Simulation summary

According to PBEsol, Na4HgP2 (R-3m) (+1.5% uniaxial strain along [0001], other dimensions held) (remark: doubtful) has an average high-frequency dielectric constant of 6.077 and a directionally averaged long-wavelength refractive index of 2.465. At the LDA level, CuCoSnS4 (Imma) (remark: doubtful: it includes the strain energy of another functional's geometry) shows a ΔH_f of -0.54 eV atom⁻¹. At the r²SCAN+D3(BJ) level, TaMo2S3Se3 (Cm) (+1.5% biaxial strain in the (001) plane, other dimensions held) shows a ⟨d_NN⟩ of 2.465 angstrom, a shortest bond length from Ta to its first coordination sphere of 2.439 angstrom and a longest Ta–neighbour distance in the first coordination sphere of 2.583 angstrom. At the MACE-MPA-0 (machine-learned potential) level, ZrNbSi4C6 (Pmm2) shows a lowest Γ-point phonon frequency excluding acoustic modes (imaginary reported as negative) of 38.47 1/cm. According to HSE06+D3, IF5 (Cmc21) (+3% biaxial strain in the (001) plane, other dimensions held) has a theoretical smallest direct gap of 6.685 eV, a total energy per atom referenced to zero strain of 0.102 meV per atom and a direction-averaged in-plane stress σ_ip (positive for tension) of 0.438 GPa. According to PBEsol, lithium gallium telluride (LiGaTe2) (I4/mcm) has a lowest Γ-point phonon frequency excluding acoustic modes (imaginary reported as negative) of -79.87 1/cm. According to mTASK, Cs2YbBrCl3 (Cmmm) (remark: doubtful) has a hole conductivity effective mass (directional harmonic mean) of 4.500 m_e. At the HSE06 level, UPt4B (P6/mmm) (+1% biaxial strain in the (11-20) plane) shows an atomic volume of 16.3 A^3/atom.